{"compound": "monoclinic HfO2", "system": "Nb-Mg pair (Nb_Hf–Mg_Hf), charge -2, spin 1/2, about C1 symmetry, nucleus: O with 1 Nb at 2.04 Å and 2 Hf at 2.04 to 2.14 Å, 2.04 Å from the atom with the most spin", "method": "PBEsol on HSE06 geometries", "a_iso(¹⁷O) [MHz]": 3.57, "¹⁷O anisotropic hfi parameter (A∥ − a)/2 [MHz]": -3.28, "¹⁷O quadrupole coupling constant [MHz]": -1.28, "Voronoi atomic spin population ρ [electrons]": 0.032}
{"compound": "beta-Ga2O3", "space_group": "C2/m", "system": "Li on Ga's site next to S on O's site, charge +1, spin 1/2, on the Ga site with 4 O at a mean 1.84 Å and the O site with 3 Ga at a mean 1.91 Å, about C1 symmetry, nucleus: O with 3 Ga at 1.84 to 1.90 Å, 3.22 Å from the atom with the most spin", "method": "PBEsol on HSE06 geometries", "remark": "this charge is never the stable one", "a_iso(¹⁷O) [MHz]": -8.71, "¹⁷O anisotropic hfi parameter (A∥ − a)/2 [MHz]": -3.51, "¹⁷O quadrupole coupling constant [MHz]": 7.14, "Voronoi atomic spin population ρ [electrons]": 0.025}
{"compound": "hexagonal GeO2", "system": "Si-F pair (Si_Ge–F_O), charge 0, spin 1/2, about C1 symmetry, nucleus: O with 2 Ge at 1.74 to 1.75 Å, 3.37 Å from the atom with the most spin", "method": "r²SCAN on HSE06 geometries", "remark": "this charge is never the stable one; in a test radical the isotropic part was over 25% off the all-electron value", "a_iso(¹⁷O) [MHz]": -10.2, "¹⁷O anisotropic hfi parameter (A∥ − a)/2 [MHz]": -0.69}
{"compound": "cubic Y2O3", "space_group": "Ia-3", "system": "Cu on Y's site, charge +1, spin 1/2, on the Y site with 6 O at a mean 2.28 Å, about C1 symmetry, nucleus: O with 1 Cu at 1.91 Å and 3 Y at 2.35 to 2.74 Å, 3.05 Å from the atom with the most spin", "method": "r²SCAN on HSE06 geometries", "remark": "in a test radical the isotropic part was over 25% off the all-electron value", "a_iso(¹⁷O) [MHz]": -7.05, "¹⁷O anisotropic hfi parameter (A∥ − a)/2 [MHz]": -7.41}
{"compound": "bixbyite In2O3", "space_group": "Ia-3", "system": "Mo on In's site, charge +2, spin 1/2, on the In site with 6 O at a mean 2.19 Å, about C2 symmetry, nucleus: O with 1 Mo at 1.93 Å and 3 In at 2.29 to 2.36 Å, 1.93 Å from the atom with the most spin, mean of 2 alike", "method": "HSE", "a_iso(¹⁷O) [MHz]": -2.92, "¹⁷O anisotropic hfi parameter (A∥ − a)/2 [MHz]": -7.95, "¹⁷O quadrupole coupling constant [MHz]": 2.60, "quadrupolar asymmetry parameter ηQ": 0.02, "Voronoi atomic spin population ρ [electrons]": 0.048, "l = 1 component of the spin population in the atom's PAW sphere [electrons]": 0.021}
{"compound": "HfZrO4", "space_group": "Pc", "system": "W on Hf's site next to a vacancy of Zr, polar orthorhombic phase, Hf and Zr in alternate (001) planes, charge -1, spin 1/2, about C1 symmetry, nucleus: O with 1 Hf at 2.12 Å, 1 Zr at 2.13 Å and 1 O at 2.22 Å, with the most spin", "method": "DD-PBE0 on HSE06 geometries", "remark": "this charge is never the stable one", "a_iso(¹⁷O) [MHz]": -41.9, "¹⁷O anisotropic hfi parameter (A∥ − a)/2 [MHz]": -122, "¹⁷O quadrupole coupling constant [MHz]": -13.4, "Voronoi atomic spin population ρ [electrons]": 0.804}
{"compound": "ZrSiO4", "space_group": "I4_1/amd, tetragonal", "system": "vacancy-F pair (V_O–F_O), charge -2, spin 1/2, about Cs symmetry, nucleus: O with 1 Si at 1.73 Å and 2 Zr at 2.10 to 2.23 Å, 3.89 Å from the atom with the most spin, mean of 2 alike", "method": "HSE", "a_iso(¹⁷O) [MHz]": -16.4, "¹⁷O anisotropic hfi parameter (A∥ − a)/2 [MHz]": -1.14, "¹⁷O quadrupole coupling constant [MHz]": -2.87, "quadrupolar asymmetry parameter ηQ": 0.87, "Voronoi atomic spin population ρ [electrons]": 0.009, "s contribution to the site's PAW-sphere spin magnetisation [electrons]": 0.002}
{"compound": "zincite (ZnO)", "system": "N-Cu pair (N_O–Cu_Zn), charge +3, spin 1/2, about Cs symmetry, nucleus: O with 1 Cu at 1.81 Å and 3 Zn at 1.96 to 2.02 Å, 2.84 Å from the atom with the most spin, mean of 2 alike", "method": "DD-PBE0 on HSE06 geometries", "remark": "may be spin-contaminated", "a_iso(¹⁷O) [MHz]": 5.33, "¹⁷O anisotropic hfi parameter (A∥ − a)/2 [MHz]": 8.33, "¹⁷O quadrupole coupling constant [MHz]": -1.82, "Voronoi atomic spin population ρ [electrons]": -0.047}